First-principles data

HSE06 hybrid DFT run on Ag₇AuCa₂P₄ (Pm) (remark: doubtful: it includes the strain energy of another functional's geometry) finished: energy of mixing ΔE_mix (reference states: CaAg₄P₂ and CaAu₄P₂, both in space group P42/mnm) = -4.540 meV per atom